BeZnTe<sub>2</sub> [I-42d] by TASK => m<sub>e</sub>* 0.36 m0
MgZn<sub>4</sub>Te<sub>5</sub> [I-4m2] by LDA => m<sub>e</sub>* 0.10 m0
Ga2AlBAs4 [P-42m] by LDA => m<sub>e</sub>* 0.24 m0
Sn2MgO2Cl2 [C2/m] by rVV10 => m<sub>e</sub>* 0.42 m0